Relaxed structures from a DFT study of Zn on Si's site near the interface of amorphous SiO2 on amorphous InGaZnO4

They can include metastable forms and reference structures, such as a clean host or a free molecule. Learned potentials proposed many of the starting structures, and made any amorphous part.

A periodic cell (Ga20In20O150Si34Zn21, charge -1, net moment 1 μB), relaxed in r2SCAN:
245
Lattice="11 0 0 0 11 0 0 0 26.3236" pbc="T T T"
O 6.895 4.532 0.014
Si 9.307 10.05 0.112
O 4.741 10.276 0.061
O 7.616 9.955 0.169
O 9.763 0.528 0.4
O 6.726 1.876 0.358
O 4.645 3.742 0.545
O 1.536 7.458 0.497
Zn 8.84 2.124 0.609
Zn 0.462 5.758 0.608
Ga 6.275 0.15 0.707
O 2.163 2.508 0.711
O 2.073 10.44 0.774
In 5.409 5.784 0.933
O 9.558 6 1.008
O 6.678 7.434 1.135
O 9.991 9.021 1.189
In 8.657 7.535 1.949
Ga 0.9 8.686 1.913
Zn 2.98 3.877 1.986
In 1.877 0.998 2.172
O 9.034 3.199 2.181
O 1.054 4.717 2.211
O 6.067 10.797 2.465
Zn 4.622 9.38 2.646
O 4.29 5.383 2.657
O 2.677 8.445 2.784
Ga 10.675 3.596 2.87
O 6.002 2.842 3.128
O 10.924 7.451 3.092
O 0.715 10.228 3.133
O 3.503 10.92 3.248
O 0.434 1.992 3.316
O 3.123 2.51 3.411
Zn 7.861 2.487 3.516
Zn 3.645 6.99 3.699
O 8.181 8.57 3.68
Ga 5.563 4.506 3.764
O 7.018 5.638 3.87
Zn 7.38 10.292 3.873
In 5.01 1.209 3.963
Zn 0.756 5.886 3.978
O 5.137 8.195 4.136
Ga 2.256 9.847 4.119
O 8.574 0.802 4.257
O 10.329 4.498 4.494
In 10.662 0.58 4.672
Zn 6.819 7.42 4.826
In 9.975 8.203 4.816
O 2.437 6.129 4.916
Ga 2.532 2.208 5.154
O 6.084 10.857 5.218
O 1.779 0.525 5.371
O 4.771 4.57 5.42
In 8.387 4.962 5.371
O 7.341 3.139 5.507
O 2.744 8.985 5.622
O 8.591 6.979 5.832
O 10.674 9.82 5.826
O 4.246 1.913 5.866
Zn 4.943 9.322 5.886
O 0.23 6.934 6.039
O 1.827 3.599 6.148
Ga 3.156 4.936 6.278
In 8.005 1.242 6.365
O 10.192 1.795 6.362
Zn 10.864 3.621 6.362
Ga 1.968 7.496 6.423
Ga 5.635 3.483 6.693
O 6.157 7.94 6.806
O 9.455 4.771 7.254
In 1.939 10.465 7.263
O 3.208 6.423 7.38
O 8.183 10.415 7.357
O 6.147 1.795 7.482
Ga 10.052 6.603 7.48
O 4.185 10.143 7.529
Ga 4.462 0.966 7.589
O 6.561 4.904 7.578
Zn 10.055 9.759 7.702
Ga 7.502 8.742 7.789
O 3.97 3.888 7.889
Zn 5.246 6.629 8.017
O 1.54 8.556 7.972
O 2.682 1.296 8.1
O 9.199 8.062 8.252
O 8.504 2.233 8.375
Zn 10.392 1.657 8.468
Ga 7.945 4.051 8.548
Ga 2.41 3.024 8.591
O 0.258 10.922 8.637
O 0.56 3.29 8.743
O 0.4 6.148 8.745
Ga 6.813 1.448 9.257
In 2.209 7.157 9.403
O 5.019 0.749 9.516
O 4.337 7.665 9.453
O 6.825 9.012 9.494
Ga 10.75 4.708 9.667
In 4.803 9.633 9.69
O 6.632 3.259 9.839
O 8.903 4.975 9.847
Zn 4.892 4.235 9.873
O 3.182 3.148 10.323
Zn 1.065 10.232 10.412
O 6.1 5.869 10.488
O 3.273 5.737 10.588
O 7.622 0.601 10.654
O 3.083 10.192 10.839
In 8.271 9.547 10.858
In 3.446 1.238 11.088
O 1.336 8.233 11.084
O 10.191 10.383 11.076
O 1.289 1.099 11.184
Ga 7.808 5.78 11.187
O 9.675 2.574 11.325
Ga 4.706 6.763 11.33
O 0.429 5.022 11.357
Zn 2.294 4.4 11.55
O 8.764 7.302 11.602
In 7.579 2.506 11.692
O 5.442 2.114 12.025
O 4.81 8.559 12.008
Ga 10.73 1.251 12.082
In 0.219 6.964 12.348
O 7.792 4.493 12.537
Zn 10.128 4.012 12.578
In 2.749 8.992 12.739
O 7.533 9.536 12.799
O 4.594 5.986 13.053
O 3.423 1.25 13.287
O 9.914 0.056 13.363
O 2.171 6.979 13.423
Si 5.044 1.543 13.499
O 2.54 4.349 13.472
Zn 8.455 7.903 13.479
Ga 5.731 9.202 13.518
O 0.17 2.517 13.55
O 10.324 8.403 13.574
O 5.795 0.111 13.708
Zn 7.833 0.205 13.698
O 10.233 5.611 13.678
O 8.022 2.077 13.799
O 1.336 10.107 13.754
Si 3.235 5.802 13.89
Si 10.804 9.855 14.109
In 2.092 2.474 14.3
O 6.679 7.832 14.411
In 6.934 3.845 14.48
O 5.271 2.635 14.638
O 4.081 9.206 14.561
Zn 9.698 2.37 14.89
Si 9.706 5.501 15.208
O 8.917 4.109 15.378
O 3.443 5.767 15.504
O 8.657 6.734 15.492
O 6.321 5.411 15.573
Si 7.002 6.83 15.65
O 10.273 9.882 15.653
Si 4.075 9.772 16.093
O 0.005 5.58 16.156
O 2.078 2.264 16.264
O 5.45 10.599 16.318
O 10.136 1.414 16.388
O 2.807 10.709 16.435
O 7.979 10.864 16.55
Si 9.624 10.955 16.692
O 4.448 3.796 17.044
Si 3.635 5.185 16.997
O 6.602 7.553 17.036
O 4.145 8.573 17.175
Si 6.57 0.238 17.269
Si 2.499 1.09 17.257
O 6.342 1.851 17.351
O 2.14 4.984 17.623
Si 0.597 5.462 17.641
Si 5.011 2.592 17.941
Si 5.224 7.598 17.884
O 4.474 6.177 17.976
O 3.853 1.477 18.087
O 10.039 10.569 18.221
O 0.536 6.951 18.3
O 1.374 0.836 18.381
O 10.655 4.456 18.499
O 6.457 10.637 18.779
Si 10.947 0.605 19.077
O 10.096 1.971 19.302
O 5.729 8.143 19.336
O 5.445 3.163 19.4
O 2.586 8.089 19.619
Si 1.148 7.34 19.731
Si 10.385 3.481 19.755
Si 5.85 9.667 19.915
O 4.312 9.988 20.346
O 3.157 3.971 20.408
O 0.237 10.979 20.535
O 1.361 5.971 20.554
O 0.167 8.333 20.55
O 0.697 3.437 20.694
Si 4.741 3.86 20.657
O 9.155 4.047 20.675
O 5.266 5.378 20.867
Si 3.324 8.823 20.87
Si 1.805 4.52 21.076
O 6.705 9.798 21.273
Si 0.602 9.67 21.377
O 2.177 9.551 21.742
O 4.056 7.665 21.755
O 5.001 2.997 21.998
Si 5.02 6.413 22.08
Si 8.851 3.931 22.258
O 6.485 6.965 22.427
O 7.574 2.989 22.518
O 1.962 4.681 22.671
O 8.902 8.009 22.838
O 10.846 9.755 22.782
Si 6.755 10.354 22.807
O 6.081 0.822 22.922
Si 6.132 2.424 22.993
O 10.18 3.408 23.008
O 8.543 5.382 22.969
O 8.342 10.575 23.117
Si 7.863 6.845 23.214
O 4.395 5.556 23.335
Si 9.431 9.432 23.435
Si 2.942 5.043 23.887
O 6.089 9.347 23.858
O 5.794 2.928 24.495
Si 10.581 3.417 24.582
O 2.372 6.33 24.705
O 0.753 2.331 24.809
O 2.986 3.679 24.775
O 7.591 6.874 24.822
O 9.672 9.35 25.019
O 3.011 0.912 25.11
O 2.834 9.065 25.068
O 10.915 4.907 25.179
O 9.146 3.143 25.33
Si 2.262 2.356 25.421
In 6.205 8.421 25.649
In 8.717 5.24 25.655
Si 2.75 7.555 25.703
Si 3.146 10.46 25.886
Si 5.955 3.208 26.081
O 4.305 7.262 26.191

A periodic cell (Ga20In20O150Si34Zn21, charge +1, net moment 1 μB), relaxed in HSE06:
245
Lattice="11 0 0 0 11 0 0 0 26.3236" pbc="T T T"
O 6.863 4.568 0.067
Si 9.266 10.103 0.099
O 4.661 10.341 0.149
O 7.576 9.99 0.21
O 9.713 0.58 0.365
O 6.668 1.921 0.401
O 1.558 7.514 0.541
Zn 8.813 2.179 0.569
O 4.609 3.809 0.569
Zn 0.455 5.838 0.554
Ga 6.224 0.187 0.717
O 2.144 2.521 0.734
O 2.02 10.444 0.843
In 5.386 5.83 0.95
O 9.56 6.08 1.026
O 6.683 7.456 1.122
O 9.982 9.107 1.19
In 8.649 7.625 1.909
Ga 0.923 8.808 1.888
Zn 3.007 3.905 1.974
O 9.073 3.292 2.127
In 1.896 1.054 2.212
O 1.079 4.789 2.174
O 6.041 10.853 2.498
O 4.323 5.462 2.712
Zn 4.59 9.453 2.667
Ga 10.702 3.677 2.83
O 2.704 8.525 2.838
O 10.962 7.581 3.108
O 5.987 2.92 3.192
O 0.715 10.299 3.2
O 0.446 2.076 3.308
O 3.131 2.567 3.439
Zn 7.858 2.615 3.419
O 3.499 10.993 3.357
O 8.15 8.593 3.664
Ga 5.561 4.58 3.834
Zn 0.83 5.994 3.833
Zn 3.661 7.058 3.751
Zn 7.454 10.372 3.802
In 5.054 1.257 3.998
O 7.015 5.698 3.958
O 8.555 0.951 4.165
O 5.128 8.3 4.237
Ga 2.25 9.887 4.16
O 10.371 4.633 4.45
In 10.635 0.685 4.631
In 9.953 8.281 4.791
O 2.405 6.215 4.947
Zn 6.842 7.478 4.853
Ga 2.557 2.226 5.168
O 6.252 10.963 5.277
O 1.699 0.602 5.448
In 8.444 5.032 5.383
O 4.764 4.628 5.5
O 7.342 3.273 5.553
O 2.605 9.087 5.73
O 10.082 10.037 5.781
O 4.249 1.873 5.881
O 8.633 7.026 5.882
Zn 5.078 9.389 5.911
In 7.954 1.309 6.246
O 10.115 1.983 6.241
O 1.879 3.603 6.22
Zn 10.909 3.776 6.229
O 0.185 7.216 6.152
Ga 3.125 5.016 6.279
Ga 1.912 7.596 6.536
Ga 5.702 3.614 6.763
O 6.271 8.041 6.9
O 9.519 4.859 7.291
In 2.104 10.584 7.308
O 6.232 1.942 7.512
O 2.92 6.383 7.466
Ga 9.976 6.746 7.495
O 4.297 10.191 7.511
Ga 4.654 1.004 7.588
O 6.65 4.978 7.708
Zn 10.029 9.993 7.716
O 7.973 10.795 7.814
Ga 7.499 8.977 7.874
O 4.046 3.946 7.964
Zn 10.525 1.821 8.208
O 1.661 8.727 8.233
O 2.933 1.316 8.278
O 9.196 8.292 8.277
O 0.379 0.114 8.447
O 8.644 2.281 8.439
Zn 5.76 6.696 8.373
Ga 2.508 3.057 8.6
Ga 7.998 4.02 8.608
O 0.68 3.355 8.818
O 0.283 6.323 8.844
Ga 7.203 1.2 9.188
In 2.271 7.01 9.41
O 5.375 0.576 9.528
O 4.362 7.608 9.451
Ga 10.794 4.781 9.65
O 6.819 8.897 9.589
In 4.768 9.564 9.67
O 6.682 3.177 9.846
Zn 4.96 4.215 9.811
O 8.949 4.885 9.948
Zn 1.049 9.727 10.007
O 3.181 3.033 10.403
O 6.174 5.969 10.434
O 3.411 5.61 10.571
O 2.957 10.306 10.7
O 8.033 0.595 10.829
In 8.43 9.173 10.836
O 10.286 10.116 10.764
In 3.779 1.175 10.924
O 1.468 8.057 11.134
Ga 7.83 5.721 11.222
Ga 4.713 6.76 11.335
O 0.535 4.986 11.354
O 9.65 2.532 11.542
Ga 9.936 0.722 11.575
Zn 2.401 4.356 11.602
In 7.549 2.602 11.687
O 8.859 7.17 11.652
O 5.555 1.925 11.997
O 4.689 8.583 11.986
O 0.979 1.345 12.084
In 0.264 6.885 12.424
Zn 10.472 3.829 12.599
O 7.512 4.517 12.569
O 7.471 9.365 12.678
In 2.681 9.044 12.756
O 0.963 2.288 12.98
O 3.524 1.022 13.136
O 4.596 6.046 13.079
O 9.783 0.048 13.369
Si 5.11 1.34 13.438
O 2.597 4.39 13.536
O 2.157 6.999 13.507
Zn 8.442 7.85 13.542
O 10.301 8.38 13.511
Ga 5.69 9.085 13.507
Zn 7.813 0.083 13.567
O 10.296 5.394 13.685
O 1.25 10.097 13.749
O 7.754 2.043 13.841
O 5.87 10.974 13.784
Si 3.251 5.871 13.948
Si 10.719 9.848 14.081
In 2.784 2.534 14.422
In 6.74 3.862 14.436
O 5.032 2.561 14.514
O 6.645 7.806 14.472
O 4.059 9.178 14.562
Zn 9.171 2.218 15.149
Si 9.672 5.378 15.194
O 8.782 4.055 15.36
O 8.627 6.638 15.366
O 3.476 5.802 15.547
O 6.256 5.375 15.604
O 10.153 9.787 15.612
Si 6.985 6.772 15.673
Si 4.084 9.703 16.113
O 2.026 2.111 16.17
O 10.921 5.497 16.183
O 10.177 1.297 16.299
O 5.425 10.579 16.345
O 2.799 10.6 16.48
O 7.952 10.899 16.614
Si 9.599 10.869 16.694
O 4.365 3.764 17.008
Si 3.616 5.2 17.043
O 6.673 7.443 17.097
O 4.218 8.477 17.147
Si 2.463 1.004 17.243
Si 6.523 0.239 17.309
O 6.272 1.856 17.335
O 2.105 5.005 17.608
Si 0.544 5.429 17.665
Si 5.278 7.54 17.925
Si 4.94 2.583 17.952
O 4.502 6.129 18.03
O 3.8 1.454 18.059
O 10.044 10.511 18.207
O 0.448 6.916 18.308
O 1.335 0.801 18.356
O 10.645 4.389 18.509
O 6.399 10.661 18.816
Si 10.927 0.558 19.079
O 10.079 1.923 19.278
O 5.761 8.144 19.349
O 5.349 3.171 19.396
O 2.501 8.044 19.612
Si 1.058 7.309 19.744
Si 10.363 3.424 19.77
Si 5.795 9.668 19.938
O 4.236 9.937 20.298
O 3.112 4.007 20.472
O 0.219 10.945 20.532
O 1.257 5.936 20.558
O 0.095 8.312 20.564
O 0.666 3.394 20.719
Si 4.695 3.863 20.688
O 9.113 3.977 20.655
O 5.267 5.362 20.892
Si 3.256 8.78 20.85
Si 1.735 4.513 21.119
O 6.607 9.837 21.309
Si 0.555 9.639 21.389
O 4.006 7.634 21.722
O 2.127 9.503 21.743
O 4.971 2.987 22.01
Si 4.976 6.404 22.088
Si 8.806 3.936 22.24
O 7.536 3.002 22.544
O 6.412 6.991 22.479
O 1.875 4.712 22.71
O 8.839 8.035 22.829
O 10.801 9.755 22.791
Si 6.708 10.389 22.838
O 8.501 5.411 22.868
O 6.041 0.851 22.993
Si 6.098 2.449 23.026
O 10.14 3.444 23.004
O 8.301 10.598 23.102
Si 7.829 6.846 23.188
O 4.324 5.553 23.329
Si 9.377 9.448 23.427
Si 2.884 5.054 23.908
O 6.058 9.394 23.909
O 5.762 2.979 24.524
Si 10.528 3.478 24.573
O 2.933 3.686 24.791
O 2.354 6.337 24.765
O 7.591 6.858 24.806
O 0.682 2.386 24.855
O 9.59 9.37 25.017
O 2.91 0.916 25.147
O 2.804 9.096 25.106
O 10.855 4.965 25.173
O 9.088 3.222 25.314
Si 2.196 2.376 25.44
In 6.234 8.413 25.635
In 8.686 5.282 25.711
Si 2.752 7.584 25.726
Si 3.088 10.484 25.931
Si 5.916 3.256 26.106
O 4.31 7.301 26.198

A periodic cell (Ga20In20O150Si34Zn21, net moment 2 μB), relaxed in HSE06:
245
Lattice="11 0 0 0 11 0 0 0 26.3236" pbc="T T T"
O 6.89 4.566 0.008
O 4.766 10.323 0.015
Si 9.31 10.084 0.091
O 7.62 9.98 0.175
O 9.759 0.56 0.365
O 6.725 1.911 0.403
O 1.573 7.501 0.508
Zn 8.852 2.158 0.595
O 4.658 3.783 0.568
Zn 0.457 5.818 0.6
Ga 6.278 0.175 0.707
O 2.198 2.509 0.726
O 2.134 10.458 0.802
In 5.411 5.82 0.92
O 9.549 6.062 1
O 6.676 7.467 1.107
O 10.004 9.071 1.176
In 8.642 7.614 1.883
Ga 0.955 8.737 1.908
Zn 3.015 3.893 1.983
In 1.923 1.018 2.191
O 9.077 3.225 2.179
O 1.078 4.745 2.191
O 6.062 10.812 2.468
O 4.335 5.431 2.672
Zn 4.63 9.41 2.7
O 2.732 8.486 2.823
Ga 10.718 3.616 2.855
O 10.994 7.498 3.075
O 0.762 10.266 3.13
O 6.019 2.868 3.174
O 0.468 2.014 3.311
O 3.526 10.961 3.322
O 3.152 2.543 3.434
Zn 7.88 2.517 3.481
Zn 3.683 7.02 3.74
O 8.193 8.582 3.652
Ga 5.573 4.535 3.788
Zn 7.425 10.329 3.837
O 7.03 5.65 3.913
Zn 0.816 5.921 3.92
In 5.044 1.237 3.99
Ga 2.267 9.876 4.149
O 8.587 0.853 4.234
O 5.165 8.241 4.219
O 10.378 4.534 4.476
In 10.671 0.633 4.663
Zn 6.87 7.443 4.838
In 9.997 8.207 4.761
O 2.446 6.164 4.942
Ga 2.571 2.222 5.168
O 6.174 10.927 5.241
In 8.443 4.97 5.33
O 1.769 0.57 5.411
O 4.772 4.587 5.442
O 7.339 3.187 5.563
O 2.714 9.045 5.68
O 10.556 9.867 5.744
O 8.647 6.98 5.81
O 4.275 1.909 5.894
Zn 5.043 9.371 5.925
O 0.252 7.042 6.067
O 1.861 3.599 6.186
In 7.969 1.261 6.334
O 10.144 1.85 6.332
Zn 10.886 3.652 6.324
Ga 3.158 4.97 6.285
Ga 1.975 7.55 6.479
Ga 5.649 3.522 6.713
O 6.243 8.002 6.869
O 9.471 4.803 7.225
In 2.033 10.508 7.281
O 3.226 6.458 7.388
Ga 10.037 6.652 7.445
O 8.162 10.534 7.478
Ga 4.547 0.972 7.622
O 6.158 1.863 7.559
Zn 10.046 9.841 7.624
O 4.272 10.161 7.567
O 6.527 4.93 7.661
O 3.966 3.923 7.91
Ga 7.523 8.842 7.891
Zn 5.296 6.668 8
O 1.635 8.617 8.089
O 2.805 1.29 8.196
O 9.226 8.128 8.25
Zn 10.401 1.67 8.395
O 8.505 2.268 8.409
Ga 7.956 4.082 8.544
O 0.33 10.968 8.497
Ga 2.427 3.026 8.57
O 0.582 3.284 8.746
O 0.442 6.181 8.69
Ga 6.918 1.52 9.316
In 2.276 7.093 9.399
O 4.388 7.654 9.471
O 5.178 0.681 9.627
Ga 10.795 4.754 9.596
O 6.898 9.103 9.615
Zn 4.881 4.28 9.831
O 8.957 5.019 9.77
In 4.811 9.606 9.773
O 6.626 3.297 9.913
Zn 0.953 9.893 10.15
O 3.136 3.104 10.333
O 3.36 5.664 10.545
O 6.18 5.916 10.591
O 7.711 0.732 10.846
O 2.926 10.254 10.8
In 8.457 9.358 10.932
In 3.53 1.23 11.035
O 10.253 10.292 11.009
O 1.358 8.082 11.101
O 1.226 1.181 11.247
Ga 7.915 5.786 11.156
O 9.441 2.224 11.312
O 0.395 4.942 11.333
Ga 4.726 6.746 11.36
Zn 2.298 4.403 11.547
O 8.897 7.278 11.63
In 7.377 2.686 11.895
Ga 10.503 0.889 12.034
O 4.694 8.579 11.975
O 5.348 2.165 12.121
O 8.124 4.511 12.446
In 0.176 6.889 12.421
Zn 10.073 3.922 12.515
In 2.644 8.979 12.748
O 7.485 9.437 12.781
O 4.503 6.017 13.064
O 3.332 1.197 13.228
O 0.074 2.424 13.408
Si 4.935 1.462 13.538
O 2.499 4.327 13.474
O 2.099 6.967 13.475
Ga 5.675 9.124 13.487
O 5.726 0.043 13.597
O 9.79 0.022 13.577
Zn 8.426 7.834 13.551
O 10.288 8.354 13.648
Zn 7.758 0.146 13.652
O 1.229 10.108 13.738
O 10.316 5.477 13.751
O 7.865 2.041 13.932
Si 3.167 5.789 13.913
In 1.977 2.429 14.213
Si 10.729 9.805 14.211
O 6.572 7.693 14.35
O 4.042 9.2 14.54
Zn 9.709 2.246 14.826
O 5.103 2.427 14.783
In 6.859 3.362 15.249
Si 9.664 5.387 15.223
O 8.56 6.599 15.382
O 8.918 3.979 15.484
O 6.264 5.24 15.522
O 3.398 5.752 15.52
Si 6.91 6.674 15.572
O 10.272 9.788 15.776
Si 4.062 9.775 16.066
O 2.049 2.225 16.173
O 10.898 5.589 16.232
O 5.432 10.63 16.277
O 10.114 1.359 16.385
O 2.782 10.686 16.407
O 7.954 10.873 16.597
Si 9.609 10.916 16.748
Si 3.566 5.203 17.024
O 6.555 7.412 16.962
O 4.416 3.827 17.092
O 4.168 8.585 17.142
Si 2.453 1.076 17.197
Si 6.533 0.263 17.253
O 6.31 1.925 17.267
O 2.077 4.976 17.632
Si 0.533 5.463 17.687
Si 5.218 7.588 17.85
O 3.814 1.458 18.029
Si 4.938 2.592 17.961
O 4.402 6.207 17.989
O 1.337 0.843 18.326
O 0.498 6.949 18.341
O 10.001 10.572 18.287
O 10.619 4.45 18.553
O 6.364 10.747 18.774
Si 10.953 0.602 19.099
O 10.103 1.96 19.347
O 5.782 8.196 19.252
O 5.4 3.093 19.425
O 2.562 8.091 19.622
Si 10.371 3.471 19.804
Si 1.131 7.338 19.76
Si 5.828 9.698 19.886
O 4.292 9.966 20.329
O 3.145 3.951 20.449
O 0.321 10.974 20.535
O 1.37 5.969 20.57
O 0.165 8.331 20.588
O 0.684 3.445 20.735
Si 4.726 3.826 20.688
O 9.128 4.023 20.707
O 5.274 5.338 20.863
Si 3.32 8.8 20.87
Si 1.796 4.522 21.107
O 6.694 9.837 21.232
Si 0.627 9.666 21.398
O 4.085 7.64 21.711
O 2.195 9.511 21.777
O 5.003 2.978 22.027
Si 5.034 6.39 22.064
Si 8.843 3.932 22.291
O 6.499 6.938 22.402
O 7.568 2.997 22.57
O 1.954 4.698 22.696
O 8.908 8.016 22.826
O 10.854 9.777 22.789
Si 6.765 10.36 22.777
O 6.088 0.819 22.942
Si 6.132 2.417 23.028
O 10.18 3.417 23.028
O 8.552 5.39 22.984
O 8.351 10.58 23.067
Si 7.871 6.854 23.202
O 4.392 5.56 23.325
Si 9.432 9.442 23.415
O 6.122 9.333 23.818
Si 2.944 5.062 23.899
O 5.783 2.911 24.529
Si 10.583 3.463 24.596
O 2.39 6.356 24.716
O 2.988 3.707 24.797
O 7.593 6.895 24.807
O 0.749 2.38 24.85
O 9.646 9.37 25.003
O 2.991 0.933 25.105
O 2.843 9.096 25.068
O 10.906 4.956 25.18
O 9.149 3.204 25.343
Si 2.263 2.379 25.433
In 6.215 8.45 25.62
In 8.714 5.282 25.657
Si 2.77 7.589 25.699
Si 3.165 10.49 25.877
Si 5.96 3.234 26.102
O 4.324 7.296 26.178

A periodic cell (Ga20In20O150Si34Zn21, charge -1, net moment 1 μB), relaxed in HSE06:
245
Lattice="11 0 0 0 11 0 0 0 26.3236" pbc="T T T"
O 4.734 10.295 0.034
Si 9.296 10.05 0.084
O 7.606 9.944 0.164
O 9.735 0.528 0.366
O 6.702 1.876 0.367
O 4.641 3.752 0.542
O 1.556 7.468 0.509
Zn 8.827 2.127 0.594
Zn 0.447 5.784 0.595
Ga 6.26 0.143 0.694
O 2.172 2.485 0.711
O 2.095 10.434 0.788
In 5.399 5.777 0.927
O 9.543 6.023 1.008
O 6.681 7.413 1.107
O 9.989 9.032 1.163
In 8.645 7.574 1.905
Ga 0.93 8.709 1.908
Zn 2.985 3.865 1.981
In 1.891 0.997 2.182
O 9.032 3.206 2.169
O 1.05 4.721 2.192
O 6.054 10.787 2.454
O 4.303 5.395 2.664
Zn 4.615 9.389 2.695
Ga 10.672 3.603 2.849
O 2.699 8.459 2.815
O 10.958 7.475 3.082
O 0.735 10.245 3.11
O 5.984 2.843 3.155
O 0.412 1.989 3.27
O 3.504 10.932 3.29
O 3.108 2.512 3.419
Zn 7.849 2.505 3.497
O 8.179 8.568 3.649
Zn 3.654 6.995 3.732
Ga 5.55 4.507 3.786
Zn 7.398 10.308 3.846
O 7.004 5.626 3.898
Zn 0.788 5.897 3.93
In 5.013 1.211 3.979
Ga 2.241 9.861 4.136
O 8.561 0.831 4.244
O 5.136 8.209 4.2
O 10.33 4.529 4.464
In 10.648 0.609 4.641
Zn 6.835 7.421 4.83
In 9.97 8.181 4.783
O 2.423 6.153 4.945
Ga 2.548 2.21 5.171
O 6.118 10.883 5.216
O 1.755 0.546 5.361
O 4.752 4.578 5.436
In 8.394 4.965 5.363
O 7.32 3.165 5.529
O 2.679 9.016 5.663
O 10.601 9.838 5.732
O 8.598 6.974 5.802
O 4.257 1.908 5.871
Zn 5.009 9.343 5.925
O 1.824 3.61 6.137
O 0.227 7.002 6.083
In 7.971 1.266 6.347
O 10.155 1.847 6.3
Zn 10.863 3.661 6.3
Ga 3.141 4.953 6.294
Ga 1.952 7.527 6.481
Ga 5.616 3.503 6.714
O 6.199 7.964 6.865
O 9.458 4.798 7.24
In 1.991 10.479 7.243
O 3.2 6.443 7.4
O 8.166 10.47 7.378
O 6.129 1.823 7.519
Ga 10.048 6.621 7.492
O 4.214 10.145 7.543
Ga 4.483 0.96 7.625
O 6.538 4.911 7.621
Zn 10.04 9.818 7.606
O 3.944 3.909 7.89
Ga 7.506 8.802 7.858
O 2.713 1.305 8.069
Zn 5.303 6.649 8.065
O 1.599 8.59 8.095
O 9.22 8.109 8.228
Zn 10.391 1.675 8.35
O 8.496 2.261 8.354
O 0.313 10.963 8.479
Ga 2.43 3.007 8.6
Ga 7.934 4.056 8.558
O 0.413 6.128 8.738
O 0.586 3.259 8.802
Ga 6.805 1.474 9.283
In 2.262 7.039 9.403
O 4.348 7.673 9.504
O 5.035 0.718 9.569
O 6.864 9.089 9.562
Ga 10.77 4.701 9.679
O 8.925 4.942 9.849
In 4.78 9.641 9.781
O 6.628 3.276 9.873
Zn 4.883 4.235 9.911
Zn 0.988 9.829 10.114
O 3.188 3.056 10.328
O 6.165 5.942 10.517
O 7.712 0.676 10.633
O 3.366 5.627 10.557
In 8.404 9.68 10.829
O 2.891 10.278 10.806
O 10.346 10.432 10.967
O 1.393 8.091 11.08
In 3.449 1.226 11.218
Ga 7.869 5.81 11.186
Ga 4.729 6.78 11.335
O 0.411 5.016 11.379
O 9.73 2.497 11.476
Zn 2.261 4.327 11.54
O 8.895 7.276 11.605
In 7.619 2.511 11.728
Ga 10.671 0.987 11.947
O 4.774 8.65 11.987
O 1.378 1.671 12.1
O 5.533 2.042 12.07
In 0.174 6.965 12.381
O 7.842 4.501 12.518
Zn 10.063 4.052 12.605
O 7.585 9.584 12.714
In 2.718 8.968 12.777
O 4.571 6.05 13.047
O 3.619 1.058 13.355
O 2.614 4.278 13.435
O 2.139 6.935 13.424
Zn 8.486 7.965 13.434
Ga 5.765 9.254 13.505
O 10.009 0.204 13.576
Si 5.185 1.497 13.566
O 10.336 8.495 13.567
Zn 7.965 0.205 13.748
O 10.152 5.687 13.725
O 8.005 2.123 13.839
O 1.369 10.092 13.831
O 5.973 0.101 13.861
Si 3.216 5.759 13.87
O 0.041 2.987 14.002
In 2.076 2.283 14.062
Si 10.831 9.899 14.204
O 6.746 7.92 14.394
In 6.915 3.914 14.463
O 4.109 9.2 14.541
O 5.327 2.653 14.645
Zn 9.511 2.391 15.121
Si 9.662 5.555 15.261
O 8.826 4.194 15.455
O 6.292 5.512 15.479
O 3.42 5.737 15.482
O 8.654 6.802 15.578
Si 7.005 6.904 15.641
O 10.294 9.849 15.746
O 2.071 2.14 16.047
Si 4.047 9.722 16.088
O 10.978 5.567 16.183
O 5.406 10.541 16.387
O 2.767 10.627 16.431
O 10.024 1.368 16.528
O 7.946 10.762 16.635
Si 9.585 10.881 16.789
O 4.453 3.78 17.012
Si 3.619 5.154 16.969
O 6.556 7.585 17.027
Si 2.455 1.06 17.145
O 4.076 8.499 17.141
Si 6.533 0.187 17.314
O 6.31 1.799 17.367
O 2.129 4.944 17.605
Si 0.59 5.424 17.653
Si 4.968 2.558 17.91
Si 5.177 7.572 17.869
O 3.784 1.475 18.002
O 4.462 6.137 17.956
O 1.319 0.873 18.272
O 0.524 6.906 18.32
O 10.03 10.508 18.31
O 10.664 4.405 18.511
O 6.408 10.628 18.835
Si 10.968 0.589 19.076
O 5.668 8.126 19.322
O 10.099 1.929 19.363
O 5.365 3.115 19.384
O 2.558 8.054 19.641
Si 1.115 7.32 19.749
Si 10.383 3.447 19.776
Si 5.802 9.631 19.936
O 4.272 9.946 20.391
O 3.136 3.999 20.455
O 0.139 8.334 20.543
O 0.384 10.975 20.51
O 1.309 5.966 20.596
O 0.684 3.428 20.727
Si 4.717 3.827 20.656
O 9.14 4.016 20.674
O 5.295 5.325 20.877
Si 3.302 8.763 20.898
Si 1.773 4.523 21.112
O 6.667 9.747 21.287
Si 0.612 9.653 21.372
O 4.05 7.598 21.75
O 2.161 9.453 21.803
O 4.987 2.955 21.989
Si 5.022 6.361 22.08
Si 8.831 3.912 22.253
O 6.47 6.935 22.447
O 7.555 2.975 22.526
O 1.923 4.685 22.705
O 10.807 9.784 22.744
O 8.892 7.999 22.821
Si 6.728 10.33 22.805
O 6.064 0.8 22.92
O 8.536 5.37 22.942
Si 6.116 2.399 22.989
O 10.156 3.394 23.013
O 8.312 10.558 23.103
Si 7.866 6.827 23.2
O 4.379 5.514 23.331
Si 9.41 9.427 23.409
Si 2.929 5.027 23.899
O 6.072 9.334 23.867
O 5.778 2.899 24.495
Si 10.561 3.432 24.581
O 2.385 6.314 24.733
O 0.727 2.348 24.831
O 2.971 3.662 24.781
O 7.61 6.863 24.809
O 9.655 9.35 24.992
O 2.968 0.897 25.096
O 2.829 9.059 25.072
O 10.886 4.923 25.172
O 9.132 3.168 25.336
Si 2.24 2.343 25.421
In 6.213 8.402 25.634
In 8.704 5.245 25.67
Si 2.76 7.554 25.709
Si 3.141 10.458 25.879
Si 5.941 3.205 26.072
O 4.314 7.264 26.192
O 6.874 4.533 26.317
